Q: What does r2SCAN+SOC give for S replacing P in La3 P2 Rh9 (No. 164) (1 in every 4 substituted) (remark: doubtful: it includes the strain energy of another functional's geometry)?
A: The energy of substitution is 0.88 eV.

Task: estimate the r2SCAN+SOC result for Sb replacing Sn (next to 12 Nb) in As1 Nb10 Sn3 Ta2 (No. 47) (1 in every 6 substituted) (remark: doubtful: it includes the strain energy of another functional's geometry).
Answer: energy of substitution -0.54 eV

Task: estimate the PBEsol result for Al4 Cu5 (No. 139).
Answer: bulk modulus B0 129 GPa

Task: estimate the rev-vdW-DF2 result for the (0001) facet of Pt1 Rh3 (No. 194) (slab thickness = 8.8 Å).
Answer: D(E) averaged from about 0.2 eV below to about 0.2 eV above EF 2.075 states/eV per atom

Task: estimate the PBEsol result for Ga replacing Si (4-fold site) in Cu1 Pd4 Si3 Sr2 (No. 115) (1 in every 12 substituted).
Answer: energy of substitution 0.01 eV

Q: What does vdW-DF-C09 give for Pd replacing Co in Al1 Co1 La1 (No. 57) (1 in every 8 substituted) (remark: doubtful: it includes the strain energy of another functional's geometry)?
A: The energy of substitution is -1.20 eV.

Task: estimate the PBEsol result for Ag replacing Fe in Al2 Fe1 Mn1 Pt2 Ti2 (No. 115) (1 in every 4 substituted) (remark: doubtful).
Answer: D(E) averaged from about 0.4 eV below to about 0.4 eV above EF 0.529 states/eV per atom, spin polarization near the Fermi level 4.22 %, cell spin magnetic moment 2.105 Bohr magnetons and largest atomic spin magnetic moment 1.465 Bohr magnetons

Task: estimate the mBEEF result for As1 B1 Nb2 (No. 194).
Answer: D(E) averaged from about 0.4 eV below to about 0.4 eV above EF 0.284 states/eV per atom

Task: estimate the r2SCAN result for the (001) facet of Ge6 Nb1 Ti2 (No. 21) (slab thickness = 13.5 Å).
Answer: D(E) averaged from about 0.2 eV below to about 0.2 eV above EF 0.628 states/eV per atom

Task: estimate the HSE06 result for Hg replacing Tl in K1 Te5 Tl1 (No. 8) (1 in every 4 substituted).
Answer: energy of substitution 1.13 eV

Task: estimate the HSE06 result for a neutral B interstitial in Pd1 Rh2 (No. 164) (27-atom simulation cell).
Answer: D(E) averaged from about 0.4 eV below to about 0.4 eV above EF 1.015 states/eV per atom

Task: estimate the OFR2 result for Al3 Cu1 Ir1 Ni1 Y3 (No. 174).
Answer: theoretical bandgap 0.00 eV